Calculated properties

Within MACE-MPA-0+D3(BJ) (machine-learned potential), trigonal Hf3PtS7Se (P3m1) is found to have a wavenumber of the lowest-lying optical phonon at the Brillouin zone centre (negative if imaginary) of 14.79 cm^-1. C11H12FIN4O3 (P1) (at 0.5 GPa) was studied in vdW-DF3-opt1, where its directionally averaged hole effective mass (harmonic mean) equals 2.219 m_0.